DFT results

CsTbSiS<sub>4</sub> (P2<sub>1</sub>2<sub>1</sub>2<sub>1</sub>) by r2SCAN+rVV10 and r2SCAN -> single-crystal elastic constant C11 55.8 GPa, single-crystal elastic constant C12 16.3 GPa, single-crystal elastic constant C13 11.4 GPa, single-crystal elastic constant C22 73.9 GPa, single-crystal elastic constant C23 11.7 GPa, single-crystal elastic constant C33 50.9 GPa
TaIr7 (Fm-3m) by DFT (r2SCAN) -> vibrational Helmholtz free energy at 50 K 26 meV per atom, vibrational Helmholtz free energy at 100 K 22 meV per atom, vibrational Helmholtz free energy at 200 K 2 meV per atom, vibrational Helmholtz free energy at 298 K -30 meV per atom, vibrational Helmholtz free energy at 600 K -171 meV per atom, vibrational Helmholtz free energy at 1000 K -418 meV per atom